Simulation summary

[r2SCAN ΔSCF on r2SCAN+rVV10 geometries] hydroxylated m-ZrO2(-111) slab with 4.5 bridge-bonded OH per nm² of surface, O atom (bonded to C, and to Zr of the surface) of intact adsorbed dicobalt hexacarbonyl tert-butylacetylene, areal coverage of 0.75 per square nanometer (remark: not checked against measurements; at best metastable, as a reacted form is lower; less sure, as electrons probably drifted into a level that the hole pulls down): core-level O 1s binding-energy shift (relative to O bonded to C in gaseous CCTBA) = -0.68 eV, final-state (screening) part of the O 1s shift (relative to O bonded to C in gaseous CCTBA) = -1.03 eV